Calculated properties

compound  case  functional  remark  Rice-Wang embrittlement energy per solute atom, signed negative for embrittlers and positive for cohesion enhancers, solute at its lowest-energy site on either fracture surface [eV]  ΔW_sep (solute at its lowest-energy fracture-surface site) [J m-2]
Te at the Σ5 (210)[001] symmetric tilt grain boundary in fcc Cu  one solute atom per 0.86 nm²  r2SCAN  only its sign was checked against measurements  -2.41  -0.45